Calculations on the gas-phase ion-pair formation e⁻ + ZrH(iPr)3 → Zr(iPr)3⁺ (rearranged) + H⁻ + e⁻ with B2GP-PLYP-D3(BJ)//ωB97X-D3(BJ) (remark: not checked against measurements) yield a thermochemical threshold energy at 0 K of 7.44 eV. With PBEsol on HSE06 geometries, we obtain for Al on Si's site next to Sn on Si's site in alpha-quartz SiO2 (P3221) (charge +1, spin 1, about C1 symmetry, nucleus: Si with 4 O at 1.59 to 1.68 Å, 4.39 Å from the atom with the most spin) (remark: HSE06, which gave the structure, may spread the hole too far; the isotropic part lacks core polarization) an isotropic ²⁹Si hyperfine coupling a of 10.4 MHz and an axial ²⁹Si hyperfine coupling b (A∥ = a + 2b) of -0.24 MHz. With rev-vdW-DF2, we obtain for CHOH on the (10-15) face of ruthenium precovered by 1,3-cyclohexadiene at 1.2 per nm² (1.69 nm² cell, chd: 1,3-cyclohexadiene) a net Bader charge on the adsorbate of -0.32 e, a work function change on adsorption of 0.09 eV and a highest harmonic wavenumber of the adsorbate of 3270 cm-1. Calculations on HCOOH adsorbed on Ge(100)-(2×1) with one OH and one H per dimer, all OH on the same side of the row (coverage 0.78 × 10¹⁴ cm⁻², molecular state) with r²SCAN+rVV10 yield a deformation energy of the surface of 0.12 eV, a deformation energy of the adsorbate of 0.11 eV, an interaction energy of the deformed adsorbate and surface of -1.10 eV, a nonlocal dispersion term of the adsorption energy of -0.16 eV, a zero-point energy change on adsorption of 0.03 eV and a highest harmonic wavenumber of the adsorbate of 3015 cm-1. Calculations on a substitutional germanium impurity at the aluminum site in Mo3Al (No. 223) with RPBE on r²SCAN geometries (remark: not checked against measurements) yield a solution energy (against bulk Ge and bulk Al) of 0.32 eV. Calculations on randomly placed P atoms on Al sites in RuAl (No. 221) (24% of Al sites, equivalent to 11.8 per 100 total lattice sites) with GGA-PBEsol yield a density of states at the Fermi level of 0.49 states/(eV atom). With r²SCAN+rVV10, we obtain for the reaction Si-C + H2S → Si-SH + H-C of one molecule with one Si-C bond in non-crystalline SiOCN with 11 atom % H (represented by Si40O40N18C10H14) (at one 1.86 Å bond picked as typical, with the attacked Si bonded to 2 O, 1 N and 1 C, and the leaving C to 2 H and 2 Si at angles of 109°, 110° and 112° to the bond, with the molecule beside it, before it reacts) (remark: the glass is a bond-switching model) a Bader charge of the attacked Si of 3.12 e, a Bader charge of the leaving C of -1.48 e, a Bader charge of the molecule's S of 0.03 e and a Bader charge of the transferred H of -0.01 e. Calculations on the phosphorus–boron complex (P_Si–B_C) in 3C-SiC (No. 216) (3C polytype, charge +1, spin 1/2, about Cs symmetry, nucleus: C with 4 Si at 1.87 to 1.89 Å, 3.15 Å from the atom with the most spin, mean of 2 alike) with HSE06 hybrid DFT (remark: probably depends on the cell's size) yield an isotropic ¹³C hyperfine coupling a of 1.97 MHz, an axial ¹³C hyperfine coupling b (A∥ = a + 2b) of 2.65 MHz, a net spin on the atom (in its Voronoi cell) of 0.021 electrons, a net s spin on the atom (in its PAW sphere) of 0.001 electrons and a net p spin on the atom (in its PAW sphere) of 0.013 electrons.